According to HSE06, a neutral Hf vacancy (site 4 of 5) in Hf5ZrN4O6 in Cm (32-atom cell) has a calculated largest gap near E_F of 2.139 eV, a calculated E_gap (HOMO-LUMO) of 1.082 eV, a net spin magnetisation per cell of 4 μB and a max. atomic spin moment m_s of 1.317 μB.